Calculated properties

A (112)-oriented surface of Al1 Fe2 Mn1 (space group I4/mmm, No. 139) was studied in DFT-r2SCAN, where its E_surf equals 1.9 J/m^2.